Computed values

- orthorhombic Cd1 Hg1 Te2 (space group Pmn21, No. 31): r2SCAN+rVV10 average second-order on-site IFC of Hg atoms 62 N/m, average second-order on-site IFC of Cd atoms 76 N/m, average second-order on-site IFC of Te atoms 103 N/m
- monoclinic Al1 Cd1 Cu1 S3 (space group Cm, No. 8): r²SCAN average second-order on-site IFC of Cu atoms 59 N/m, average second-order on-site IFC of Cd atoms 99 N/m, average second-order on-site IFC of Al atoms 192 N/m, average second-order on-site IFC of S atoms 155 N/m
- BaGaPO (space group P3m1): r²SCAN average second-order on-site IFC of Ba atoms 101 N/m, average second-order on-site IFC of Ga atoms 173 N/m, average second-order on-site IFC of P atoms 126 N/m, average second-order on-site IFC of O atoms 145 N/m
- tetragonal Al2 Be1 S4 (space group I-42m, No. 121): r²SCAN average second-order on-site IFC of Be atoms 132 N/m, average second-order on-site IFC of Al atoms 210 N/m, average second-order on-site IFC of S atoms 170 N/m
- trigonal Si1 Te3 Y1 (space group P-31m, No. 162): r2SCAN+rVV10 average second-order on-site IFC of Y atoms 105 N/m, average second-order on-site IFC of Si atoms 206 N/m, average second-order on-site IFC of Te atoms 97 N/m
- cubic Ca1 Cu3 Ga2 O12 Ta2 (space group Pn-3, No. 201): r²SCAN average second-order on-site IFC of Ca atoms 93 N/m, average second-order on-site IFC of Cu atoms 205 N/m, average second-order on-site IFC of Ga atoms 249 N/m, average second-order on-site IFC of Ta atoms 457 N/m, average second-order on-site IFC of O atoms 221 N/m
- trigonal Bi1 O6 Sb1 Ti1 (space group P312, No. 149): r²SCAN average second-order on-site IFC of Bi atoms 128 N/m, average second-order on-site IFC of Ti atoms 321 N/m, average second-order on-site IFC of Sb atoms 577 N/m, average second-order on-site IFC of O atoms 200 N/m
- TiV3O9 (space group Cc): r2SCAN+U average second-order on-site IFC of Ti atoms 258 N/m, average second-order on-site IFC of V atoms 678 N/m, average second-order on-site IFC of O atoms 223 N/m
- LiMnAsO4 (space group Pnma): r2SCAN+U average second-order on-site IFC of Li atoms 40 N/m, average second-order on-site IFC of Mn atoms 138 N/m, average second-order on-site IFC of As atoms 793 N/m, average second-order on-site IFC of O atoms 248 N/m
- tetragonal Bi1 Hf2 In1 Pt2 (space group I-42d, No. 122): r²SCAN average second-order on-site IFC of Hf atoms 173 N/m, average second-order on-site IFC of Pt atoms 186 N/m, average second-order on-site IFC of In atoms 150 N/m, average second-order on-site IFC of Bi atoms 174 N/m
- triclinic UH4C8O6 (space group P-1, No. 2): r2SCAN+rVV10 average second-order on-site IFC of U atoms 773 N/m, average second-order on-site IFC of H atoms 231 N/m, average second-order on-site IFC of C atoms 801 N/m, average second-order on-site IFC of O atoms 354 N/m
- monoclinic Bi1 Br1 Cd1 S2 (space group C2/m, No. 12): r²SCAN average second-order on-site IFC of Bi atoms 105 N/m, average second-order on-site IFC of Cd atoms 68 N/m, average second-order on-site IFC of S atoms 102 N/m, average second-order on-site IFC of Br atoms 46 N/m